Computed values

G0W0@r²SCAN, before the exciton predicts that monoclinic ordered Ge0.75Si0.25O2 (No. 12) has a calculated fundamental gap from G0W0 without electron–hole interaction of 5.31 eV.

G0W0@r²SCAN, before the exciton predicts that orthorhombic ordered Ga0.75Al0.25N (No. 31) has a calculated fundamental gap from G0W0 without electron–hole interaction of 4.19 eV.

G0W0@r²SCAN, before the exciton gives palmierite-type Ba3Nb2O8 a calculated fundamental gap from G0W0 without electron–hole interaction of 6.71 eV.

G0W0@r²SCAN, before the exciton predicts that Li4OCl2 (I4/mmm) has a calculated fundamental gap from G0W0 without electron–hole interaction of 8.16 eV.

G0W0@r²SCAN, before the exciton predicts that orthorhombic KVO3 (potassium metavanadate) (No. 57) has a calculated fundamental gap from G0W0 without electron–hole interaction of 5.55 eV.

G0W0@r²SCAN, before the exciton gives CaPbO3 (Pnma) a calculated fundamental gap from G0W0 without electron–hole interaction of 1.93 eV.

G0W0@r²SCAN, before the exciton predicts that Tl2Ge2S5 (C2/c) has a calculated fundamental gap from G0W0 without electron–hole interaction of 3.50 eV.

G0W0@r²SCAN, before the exciton gives scheelite-type YVO4 (I41/a) a calculated fundamental gap from G0W0 without electron–hole interaction of 4.80 eV.